First-principles data

pristine (11̄02) facet of α-phase Al₂O₃ by HSE06 ΔSCF on r²SCAN+rVV10 geometries -> core-level O 1s binding energy (interior line, about 4 Å deep, from the vacuum level, calibrated to one measured line) 535.91 eV
amorphous La₂O₃ film on amorphous HfO₂, mean line of the regular O atoms inside the amorphous HfO2 in a stack by HSE06 ΔSCF (remark: one small model of the interface; includes this model's interface dipole) -> core-level O 1s binding energy (from the valence band maximum of amorphous La2O3, calibrated to one measured line) 528.20 eV
amorphous SiO2 with 4.1 OH per nm², O atom (in C6H15O3Si; bonded to C and Si; accepting an H bond from O) of the adsorbed product of the step O-H* + Si(OEt)4 → O-Si(OEt)3* + EtOH, coverage 0.69 per nm² by HSE06 ΔSCF on r²SCAN+rVV10 geometries (remark: its lab check passed, but had no case like this; one small patch, and a learned potential made the glass; the surface is metastable, as it has a lower form; the product may have lower forms) -> core-level O 1s binding energy (from the vacuum level of the adsorbate-free surface, calibrated to one measured line) 538.14 eV, core-level O 1s binding-energy shift (relative to the substrate's own line) -0.03 eV
Mo(110) slab with a p(2×1) array of O adatoms in threefold-coordinated hollows (½ monolayer), surface O atom (bonded to 3 Mo, and to Al of the adsorbate; 0.2 Å above the adsorbate-free surface's top heavy atom; one of 2 alike) beside reacted AlMe2(OiPr) (split into C4H10AlO (on Mo and O) and CH3 (on Mo)), 0.89 nm⁻² coverage by PBEsol ΔSCF on r²SCAN+rVV10 geometries (remark: its lab check passed, but had no case like this; other products may be lower) -> core-level O 1s binding energy (from the Fermi level, calibrated to one measured line) 531.06 eV